DFT results

Formula & System & Functional & Remark & log10 θ_eq of the intact molecule at 250 °C, neglecting reactions \\
\hline
Si-H-terminated α-cristobalite SiO2(101) (4.9 groups/nm²) & butanethiol adsorbed, supercell area 1.63 nm², p_gas = 10 Pa & transition-state theory on r2SCAN+rVV10 & not checked against measurements & -9.3 \\
bare Ru(0001) & dicarbonyl(cyclopentadienyl)cobalt adsorbed on a full inhibitor layer of bis(dimethylamino)dimethylsilane (bound by SiMe2(NMe2)2 → SiC6H17N2* + ½ H2; 1.9 per nm²), 1.57 nm² cell, gas at 10 Pa & transition-state theory on optB88-vdW//r2SCAN+rVV10 & not checked against measurements; it binds more strongly between the inhibitors; with estimated vibrations & -7.7 \\
bare W(110) & H2O adsorbed on a full inhibitor layer of hexamethyldisilazane (bound by SiMe3(NHSiMe3) → Si2C6H18N* + ½ H2; 2.0 per nm²), 1.48 nm² cell, gas at 10 Pa & transition-state theory on rev-vdW-DF2//r2SCAN+rVV10 & r2SCAN+rVV10 missed its lab check on layers' densities and losses; includes a rearrangement of the surface; some of the layer's molecules broke further as it was packed & -7.4 \\
amorphous Si3N4 surface with 4.3 NH2 nm⁻² and 4.3 NH nm⁻² & (cyclopentadienyl)trimethoxohafnium adsorbed on a full inhibitor layer of acetylacetone (enol) (bound by Hacac + NH2* → C5H7O2* + NH3; 3.4 per nm²), less one molecule per cell,, supercell area 1.16 nm², p_gas = 10 Pa & transition-state theory on r2SCAN+rVV10 & not checked against measurements; one patch of a glass that a learned potential made; the slab has a lower form; with estimated vibrations & -10.9 \\
a-HfO2 slab with 6.7 surface OH per nm² & HfI4 adsorbed on a full inhibitor layer of ethanol (bound by EtOH + OH* → C2H5O* + H2O; 5.9 per nm²), supercell area 1.19 nm², p_gas = 10 Pa & transition-state theory on HSE06-D3(BJ)//r2SCAN+rVV10 & not checked against measurements; one patch of a glass that a learned potential made; with estimated vibrations & -4.5 \\
a-Al2O3 slab with 7.2 surface OH per nm² & Mo(CO)6 adsorbed on a full inhibitor layer of methanethiol (bound by MeSH + OH* → CH3S* + H2O; 4.5 per nm²), supercell area 1.11 nm², p_gas = 10 Pa & transition-state theory on ωB97M-V//r2SCAN+rVV10 & not checked against measurements; one patch of a glass that a learned potential made; the slab has a lower form; with estimated vibrations & -6.0 \\